According to r2SCAN+U, Zn2GaMo3O8 [P43212] has a mass density of 6.32 g/cm³ and an energy relative to competing phases of 6 meV atom⁻¹.
At the r2SCAN+rVV10 level, LiAlS2 [P-4m2] shows a mass density of 2.11 g/cm³, an energy relative to competing phases of 23 meV atom⁻¹ and an atomization energy per atom of 4.33 eV/atom.
According to DFT (r2SCAN), W5Re2Ge2 [I4/mmm] has a mass density of 17.33 g/cm³, an atomization energy per atom of 6.90 eV/atom and a D(EF) of 0.326 per eV per atom.
According to DFT (r2SCAN), Mn4Si3P [R3] has a mass density of 5.99 g/cm³, an energy relative to competing phases of 52 meV atom⁻¹, an atomization energy per atom of 4.12 eV/atom and a D(EF) of 0.29 per eV per atom.
According to DFT (r2SCAN), Ni3RhAs4Se4 [P1] has a mass density of 7.23 g/cm³, an energy relative to competing phases of 18 meV atom⁻¹, an atomization energy per atom of 3.80 eV/atom and a D(EF) of 0.34 per eV per atom.
At the DFT (r2SCAN) level, Ca14Ac7P6NI28 [P1, no. 1] shows a mass density of 4.44 g/cm³, an energy relative to competing phases of 59 meV atom⁻¹ and an atomization energy per atom of 3.81 eV/atom.
According to r2SCAN+rVV10, Cs3AlP2 [C2/m] has a mass density of 3.55 g/cm³, an energy relative to competing phases of 53 meV atom⁻¹ and an atomization energy per atom of 2.79 eV/atom.
According to DFT (r2SCAN), V3WC3 [I-43m] has a mass density of 8.68 g/cm³, an atomization energy per atom of 6.91 eV/atom and a D(EF) of 0.46 per eV per atom.
According to r2SCAN+rVV10, Tm13Te20 [P2/m, no. 10] has a mass density of 7.17 g/cm³, an energy relative to competing phases of 23 meV atom⁻¹ and a D(EF) of 0.19 per eV per atom.
At the r2SCAN+U level, MgNiScTaO6 [R3, no. 146] shows a mass density of 6.16 g/cm³ and an energy relative to competing phases of 28 meV atom⁻¹.
At the DFT (r2SCAN) level, Cs3BiS4 [Pnma, no. 62] shows a mass density of 3.99 g/cm³, an energy relative to competing phases of 70 meV atom⁻¹ and an atomization energy per atom of 2.98 eV/atom.
At the r2SCAN+U level, Ba3BeV4(PO4)8 [P1, no. 1] shows a mass density of 3.58 g/cm³.
According to r2SCAN+rVV10, BaMg4Te5 [P213, no. 198] has a mass density of 4.16 g/cm³, an energy relative to competing phases of 59 meV atom⁻¹ and an atomization energy per atom of 3.39 eV/atom.
According to DFT (r2SCAN), Sr3ZrTi2N6 [Pmmn, no. 59] has a mass density of 4.83 g/cm³, an energy relative to competing phases of 12 meV atom⁻¹ and an atomization energy per atom of 5.68 eV/atom.
At the DFT (r2SCAN) level, CaZr2O5 [Cmcm, no. 63] shows a mass density of 4.26 g/cm³, an energy relative to competing phases of 36 meV atom⁻¹ and an atomization energy per atom of 7.06 eV/atom.
According to DFT (r2SCAN), Cs3B4C32 [P2/m, no. 10] has a mass density of 2.26 g/cm³, an energy relative to competing phases of 13 meV atom⁻¹, an atomization energy per atom of 7.03 eV/atom and a D(EF) of 0.09 per eV per atom.